First-principles data

[r²SCAN] V_O + 2 H near the a-La₂O₃/a-SiO₂ interface, 1.8 Å into the amorphous La2O3 from interface 1 (remark: one site in one model; shallow levels aren't counted; the passivant doesn't stay bonded at the defect; the defect moves or rebonds away from this site; includes a wider rearrangement of the stack; a stable charge may be missing; its depth differs with its charge): energetically favored charge state with the Fermi level at the top of the valence band of amorphous La₂O₃ = 4 e, charge state of lowest formation energy at the conduction band minimum of amorphous La₂O₃ = -1 e